First-principles data

cubic Ba3Mg3Bi4 in I-43d / HSE06 / theoretical least direct gap: 0.80 eV
monoclinic Cs2CaP2O7 in Cm / HSE06 / theoretical least direct gap: 6.82 eV
monoclinic BaHPO4·H2O in P2_1 / HSE06 / theoretical least direct gap: 6.82 eV
orthorhombic Hg3ZrF10 in Cmcm / PBE0 / theoretical least direct gap: 4.45 eV / theoretical band gap with spin-orbit coupling: 4.23 eV / density: 8.08 g/cm³ / energy above competing phases: 58 meV/atom